- wurtzite Al0.75Sc0.25N with La on 16.7% of the cation sites, (0001) film at -3% biaxial strain, one quasi-random Al28Sc12La8N48 cell, uniform polarization reversal through the layered hexagonal structure: DFT-LDA (remark: not checked against measurements) polarisation switching barrier 403.1 meV per formula unit, energy offset of the reversed-polarization state from the starting state, without dopant migration -4.7 meV per formula unit, ferroelectric polarization Ps along c, half of the total reversal 2P_s 121.2 μC/cm2